Computed values

| Crystal | Space group | Case | Functional | Remark | Quadrupole coupling eQVzz/h of ⁵⁹Co [MHz] |
|---|---|---|---|---|---|
| cubic BN (boron nitride) | #216 | Co on the B site, charge +1, spin 1/2, about Cs symmetry, nucleus: Co with 4 N at 1.74 to 1.75 Å, part of the defect and with the most spin | r2SCAN on HSE06 geometries | not checked against measurements | -107 |
| monoclinic zirconia | - | Co on the Zr site, charge +2, spin 5/2, about C1 symmetry, nucleus: Co with 6 O at 1.73 to 2.18 Å, part of the defect and with the most spin | PBEsol on HSE06 geometries | not checked against measurements; a lower, rearranged state exists; the ground state is unsure; another electronic state than HSE06's | 63.1 |